First-principles data

Calculations on electrons in ErHCl [R-3m] with r2SCAN with spin–orbit coupling (remark: The undoped crystal's own electrons and holes change the coefficient by 10 μV/K or more up to 10²¹ per cm³ at 300 K, up to 10²¹ at 600 K and up to 10²¹ at 900 K, and the second set's often at heavier doping and lower temperature too. Those values hang on the overlap, and on giving electrons and holes the same relaxation time. r2SCAN can close a real gap. In the DFT code and without spin-orbit coupling, HSE06 gives these bands no gap) yield a thermopower at 900 K for a doping level of 1e+18 cm⁻³ of -36 μV/K, a thermopower at 900 K for a doping level of 1e+19 cm⁻³ of -36 μV/K, a thermopower at 900 K for a doping level of 1e+20 cm⁻³ of -39 μV/K and a thermopower at 900 K for a doping level of 1e+21 cm⁻³ of -48 μV/K.